Task: estimate the r2SCAN+rVV10 result for polar orthorhombic (Pca21) Hf0.5Zr0.5O2 with Ga on 12.5% of the cation sites and compensating vacancies on 3.12% of the O sites ((001) film at -2% biaxial strain, one quasi-random Hf14Zr14Ga4O62 cell, single domain, axis 1 the long one and 3 along the polarization as counted from fluorite) (remark: not checked against measurements).
Answer: C11 377 GPa, C22 371 GPa, C33 391 GPa, C23 141 GPa, C13 108 GPa and C12 163 GPa

Task: estimate the r2SCAN meta-GGA result for Li and In co-doped wurtzite ZnO (16.7% and 16.7% of cation sites, respectively) (zero pressure, one Zn32Li8In8O48 SQS, single-domain state) (remark: not checked against measurements).
Answer: C11 163 GPa, C12 98 GPa, C13 87 GPa, C33 123 GPa and C44 36 GPa

Task: estimate the DFT-LDA result for hexagonal wurtzite AlN with 8.33% anion-site As doping (Al48N44As4 supercell, zero stress, monodomain) (remark: not checked against measurements).
Answer: C11 348 GPa, C12 134 GPa, C13 97 GPa, C33 355 GPa and C44 100 GPa

Q: What does r2SCAN meta-GGA give for wurtzite ZnO with Na on 8.33% of the cation sites and Ga on 8.33% of the cation sites (stress-free, one quasi-random Zn40Na4Ga4O48 cell, single domain) (remark: not checked against measurements)?
A: The C11 is 192 GPa, the C12 is 115 GPa, the C13 is 100 GPa, the C33 is 186 GPa and the C44 is 37 GPa.

Task: estimate the r2SCAN+rVV10 result for Pca2₁ Hf0.5Zr0.5O2 with 6.25% La on cation sites, compensated by vacancies on 1.56% of O sites (Hf15Zr15La2O63 SQS (one configuration), (111) film, in-plane strain 0% biaxial, single domain, long axis labelled 1, polarization axis labelled 3 with its sense taken from the fluorite parent) (remark: not checked against measurements).
Answer: C11 357 GPa, C22 364 GPa, C33 365 GPa, C23 124 GPa, C13 111 GPa and C12 139 GPa

Q: What does r2SCAN+rVV10 give for Ca and Ta co-doped wurtzite AlN (25% and 12.5% of cation sites, respectively) (zero pressure, one Al30Ca12Ta6N48 SQS, single-domain state) (remark: not checked against measurements)?
A: The C11 is 238 GPa, the C12 is 116 GPa, the C13 is 96 GPa, the C33 is 140 GPa and the C44 is 67 GPa.

Q: What does DFT (PBEsol) give for Sr and Si co-doped wurtzite GaN (8.33% and 8.33% of cation sites, respectively) (zero pressure, one Ga40Sr4Si4N48 SQS, single-domain state) (remark: not checked against measurements)?
A: The C11 is 288 GPa, the C12 is 116 GPa, the C13 is 99 GPa, the C33 is 304 GPa and the C44 is 76 GPa.

Task: estimate the r2SCAN+rVV10 result for the polar Pca2₁ phase of ZrO2 with 6.25 cat.% Ga and 6.25 cat.% Nb (no applied stress, random alloy modelled by one Zr28Ga2Nb2O64 SQS, single-domain, axis convention: 1 the longest axis, 3 parallel to P on the fluorite-referenced branch) (remark: not checked against measurements).
Answer: C11 321 GPa, C22 368 GPa, C33 375 GPa, C23 123 GPa, C13 92 GPa and C12 118 GPa

Q: What does DFT (PBEsol) give for Sc-doped wurtzite ZnO with Sc on 4.17% of cation sites and charge-compensating vacancies on 2.08% of cation sites (zero pressure, one Zn45Sc2O48 SQS, single-domain state) (remark: not checked against measurements)?
A: The C11 is 188 GPa, the C12 is 115 GPa, the C13 is 97 GPa, the C33 is 157 GPa and the C44 is 35 GPa.

Q: What does DFT-LDA give for Mg and Ti co-doped wurtzite GaN (8.33% and 8.33% of cation sites, respectively) (zero pressure, one Ga40Mg4Ti4N48 SQS, single-domain state) (remark: not checked against measurements)?
A: The C11 is 332 GPa, the C12 is 139 GPa, the C13 is 109 GPa, the C33 is 343 GPa and the C44 is 86 GPa.

Q: What does r2SCAN meta-GGA give for polar orthorhombic (Pca21) HfO2 with Y on 6.25% of the cation sites, Si on 3.12% of the cation sites and compensating vacancies on 1.56% of the O sites (stress-free, one quasi-random Hf29Y2SiO63 cell, single domain, axis 1 the long one and 3 along the polarization as counted from fluorite) (remark: not checked against measurements)?
A: The C11 is 340 GPa, the C22 is 379 GPa, the C33 is 390 GPa, the C23 is 127 GPa, the C13 is 110 GPa and the C12 is 130 GPa.

Task: estimate the DFT (PBEsol) result for wurtzite ZnO containing 8.33 at.% beryllium relative to total cations ((0001) film, equibiaxial strain +1%, one SQS realization (Zn44Be4O48), single polarization domain) (remark: not checked against measurements).
Answer: C11 208 GPa, C12 118 GPa, C13 106 GPa, C33 209 GPa and C44 42 GPa

Task: estimate the r2SCAN+rVV10 result for wurtzite Al0.75Sc0.25N containing 16.7 at.% lanthanum relative to total cations ((0001) film, equibiaxial strain -1%, one SQS realization (Al28Sc12La8N48), single polarization domain) (remark: not checked against measurements).
Answer: C11 221 GPa, C12 134 GPa, C13 117 GPa, C33 232 GPa and C44 59 GPa

Task: estimate the DFT (PBEsol) result for orthorhombic ZrO2 (Pca21, No. 29) with 12.5% of its cations replaced by Y, one (001) cation plane being filled before the adjacent one is started, and 3.12% of its O sites left vacant to balance the charge (zero external stress, Zr28Y4O62 periodic cell, one domain, index 1 for the long axis and 3 for the polar axis, pointing along P relative to fluorite) (remark: not checked against measurements; the polar phase is strongly distorted).
Answer: C11 310 GPa, C22 393 GPa, C33 387 GPa, C23 132 GPa, C13 97 GPa and C12 127 GPa

Task: estimate the DFT (PBEsol) result for wz-Ga0.75Sc0.25N containing compensating V_cation (2.08% of cation sites) and V_N (2.08% of N sites) (zero pressure, one Ga35Sc12N47 SQS, single-domain state) (remark: not checked against measurements).
Answer: C11 257 GPa, C12 122 GPa, C13 99 GPa, C33 240 GPa and C44 67 GPa

Task: estimate the HSE06 hybrid DFT result for Hf0.5Zr0.5O2 in the polar orthorhombic Pca2_1 structure with Gd replacing 6.25% and Ce replacing 3.12% of the cations, charge-balanced by vacancies on 1.56% of the O sites (no applied stress, random alloy modelled by one Zr15Hf14Gd2CeO63 SQS, single-domain, axis convention: 1 the longest axis, 3 parallel to P on the fluorite-referenced branch) (remark: not checked against measurements).
Answer: C11 338 GPa, C22 390 GPa, C33 388 GPa, C23 128 GPa, C13 106 GPa and C12 133 GPa